Computed values

Formula, Space group, Case, Theory, Calculated smallest direct gap [eV]
Ge₂SiN₄, Cc, +3.38% shear strain between [010] and [001], GLLB-SC, 4.278